| compound | case | theory | remark | maximum zone-center phonon frequency (no LO-TO splitting) [cm⁻¹] |
|---|---|---|---|---|
| PtSe₂ | two-dimensional structure, +3% biaxial strain in its plane | r2SCAN | without LO-TO splitting | 227 |